First-principles data

r2SCAN gives ThRh2Si2 (space group I4/mmm) (biaxial ε∥ = +1.2%, (100) plane) (remark: without LO-TO splitting) an ω_max(Γ) of 378 cm⁻¹.

optB88-vdW predicts that Fe7Mn (space group Cmmm) has an electronic density of states near the Fermi level (within about 0.2 eV) of 1.009 states/eV per atom, a DOS spin polarization near EF of 45.30 % and a largest on-site spin moment of 2.225 μB.